r2SCAN gives Ti substituting for Ni at the Σ9 (221)[1-10] symmetric tilt grain boundary in CsCl-type NiAl (substituting for Ni 2.7 Å from the boundary plane, one solute atom per 0.74 nm²) (remark: not checked against measurements) a ΔE_seg from a substitutional site in bulk NiAl (negative = attractive) of -0.31 eV.